Computed values

Q: What does r²SCAN give for Ba<sub>2</sub>NdAlO<sub>5</sub> (barium neodymium aluminum oxide) (space group #4)?
A: The formation energy is -3.25 eV/atom.